bare Co(0001), surface Co atom (bonded to 9 Co, and to Ti of the adsorbate; 0.2 Å below the adsorbate-free surface's top heavy atom) beside intact adsorbed TiCl4, coverage 1.19 per nm²; r2SCAN ΔSCF on r2SCAN+rVV10 geometries (remark: its lab check passed, but had no case like this; about the mean of a spin-split line); Co 2p3/2 CLS relative to the substrate component: 0.17 eV; Co 2p3/2 XPS shift due to initial-state effects, measured from the substrate's own peak: -0.03 eV; Co 2p3/2 final-state shift vs. the substrate line: 0.20 eV